DFT results

[r2SCAN] the Σ5 (210)[001] symmetric tilt grain boundary in L12 Al3Sc, pulled along its normal at 0 K with the lateral lattice held, 56-site bicrystal 4.1 Å across at its narrowest with boundaries 13 Å apart, 450 eV cutoff (remark: not checked against measurements; usually a few % past an instability): highest normal stress reached in ideal tensile deformation = 12.9 GPa
[r2SCAN] GaN in P63mc, ordered Ge-for-Ga substitution (1 per 8 Ga sites), B4 parent lattice, cell formula Ga7GeN8, cell symmetry P3m1, total charge 0, tensile axis [0001], uniaxial stress conditions (remark: not checked against measurements; run without spin, though a magnetic state lies lower at the highest stress; earlier instabilities weren't tested): tensile σ_ideal (first true-stress peak) = 26.8 GPa, critical engineering strain εc at peak tensile stress = 13.8 %, change in ideal tensile strength relative to the pure host = -22.6 %
[RPBE] HfSi2 in Cmcm, C49, cell axes c < a < b, [010] tensile loading with transverse stresses relaxed to zero (remark: the same calculation in r2SCAN missed its lab check): tensile σ_ideal (first true-stress peak) = 16.8 GPa
[HSE06 on r2SCAN geometries] MgAl2O4 in Fd-3m, spinel structure, in tension along [111], other stresses relaxed (remark: the same calculation in r2SCAN missed its lab check): theoretical tensile strength (estimated at the strain of the r2SCAN stress peak) = 45.3 GPa
[r2SCAN] Cu in Fm-3m, ordered Be-for-Cu substitution (1 per 16 Cu sites), Cu15Be (neutral, Im-3m), loaded in tension along [110] with the transverse and shear stresses relaxed (remark: not checked against measurements; earlier instabilities weren't tested): tensile σ_ideal (first true-stress peak) = 4.72 GPa, critical engineering strain εc at peak tensile stress = 6.2 %, change in ideal tensile strength relative to the pure host = -13.2 %
[r2SCAN] Pd2Si in P-62m, Fe2P-type structure, in tension along [0001], other stresses relaxed (remark: this method missed its lab check; in r2SCAN an instability sets in before the peak): tensile σ_ideal (first true-stress peak) = 23.7 GPa, σ_ideal/E = 0.338
[RPBE] NiSi2 in Fm-3m, fluorite-type structure, in tension along [111], other stresses relaxed (remark: the same calculation in r2SCAN missed its lab check; in r2SCAN an instability sets in before the peak): tensile σ_ideal (first true-stress peak) = 21.9 GPa
[r2SCAN] W in Im-3m, ordered In-for-W substitution (1 per 16 W sites), neutral W15In supercell, space group Pm-3m, uniaxial tension along [100], transverse stresses relaxed (remark: not checked against measurements; earlier instabilities weren't tested): tensile σ_ideal (first true-stress peak) = 24.5 GPa, critical engineering strain εc at peak tensile stress = 18.1 %, change in ideal tensile strength relative to the pure host = -24.3 %
[RPBE] TaAl3 in I4/mmm, D022, uniaxial [001] tension under a fixed hydrostatic tension of 2 GPa, all other stress components relaxed, stress and strain taken as increments from the hydrostatic state (remark: not checked against measurements; in r2SCAN an instability sets in before the peak): tensile σ_ideal (first true-stress peak) = 26.0 GPa, critical engineering strain εc at peak tensile stress = 22.5 %
[r2SCAN] InP in F-43m, ordered S-for-P substitution (1 per 8 P sites), cell formula In8P7S, SG F-43m, charge 0, tensile axis [111], other σij = 0 (remark: not checked against measurements; earlier instabilities weren't tested): tensile σ_ideal (first true-stress peak) = 9.61 GPa, critical engineering strain εc at peak tensile stress = 14.4 %, change in ideal tensile strength relative to the pure host = -23.7 %
[PBEsol] Σ9 (221)[1-10] symmetric tilt GB in fcc Au with substitutional Tl, thallium at an areal density of one atom per 0.51 nm² of interface, tensile loading normal to the interface at 0 K, no transverse strain allowed, 76-site bicrystal with a minimum width of 5.8 Å and interfaces 13 Å apart (remark: not checked against measurements; usually a few % past an instability): highest normal stress reached in ideal tensile deformation = 10.9 GPa
[PBEsol] AlN in P63mc, ordered B-for-Al substitution (1 per 8 Al sites), B4 parent lattice, cell formula Al7BN8, cell symmetry P3m1, total charge 0, tensile axis [0001], uniaxial stress conditions (remark: not checked against measurements; the structure may change to another form before the highest stress; earlier instabilities weren't tested; the guest probably rearranges at a first, lower peak): ideal tensile strength (a later, higher peak of the true stress) = 33.2 GPa
[r2SCAN] GaAs in F-43m, ordered N-for-As substitution (1 per 8 As sites), cell formula Ga8As7N, SG F-43m, charge 0, tensile axis [111], other σij = 0 (remark: not checked against measurements; the structure may change to another form before the highest stress; earlier instabilities weren't tested; the guest probably rearranges at a first, lower peak): ideal tensile strength (a later, higher peak of the true stress) = 10.7 GPa
[r2SCAN] TiSi2 in P6222, C40 structure, uniaxial tension along [0001], all other stress components relaxed (remark: this method missed its lab check; in r2SCAN an instability sets in before the peak): tensile σ_ideal (first true-stress peak) = 35.5 GPa, σ_ideal/E = 0.087
[HSE06 on r2SCAN geometries] ZrO2 in P42/nmc, tetragonal structure, uniaxial tension along [100], other stresses relaxed (remark: the same calculation in r2SCAN missed its lab check; the functionals may not fail in the same way; in r2SCAN an instability sets in before the peak): theoretical tensile strength (estimated at the strain of the r2SCAN stress peak) = 27.1 GPa
[RPBE] IrSi in Pnma, MnP-type structure, axes b < a < c, in tension along [100], other stresses relaxed (remark: the same calculation in r2SCAN missed its lab check; the crystal gives way abruptly): tensile σ_ideal (first true-stress peak) = 14.3 GPa